Calculated properties

## regular Hf-O bond near the interface of HfO2 on Ge(001), 1.8 Å into the amorphous HfO2 from interface 1, the upper (001) face of Ge against HfO2, total charge 0, reaction: among the atoms of Hf-O + H2O, a step that breaks Ge-Ge, O-Hf, O-Hf, Hf-O and O-H and forms Ge-O, Hf-O, Hf-O and O-H
HISS results
remark: one path at one site in one model; an end point may not be fully relaxed; the path dips below its start; not checked against measurements
energy of the reaction-path starting point relative to the neutral site and H2O at infinite separation: -0.53 eV

## regular Si–O bond near the interface of a HfO2/SiO2/Si0.75Ge0.25(001) stack (Si0.75Ge0.25 strained to Si), 0.5 Å into the amorphous SiO2 from interface 1, the upper (001) face of Si0.75Ge0.25 against SiO2, total charge 0, reaction: Si-O + H2O → Si-OH + H-O
HISS results
remark: one path at one site in one model; the molecule starts bonded to another atom; may include a change elsewhere in the stack; not checked against measurements
energy of the reaction-path starting point relative to the neutral site and H2O at infinite separation: -1.59 eV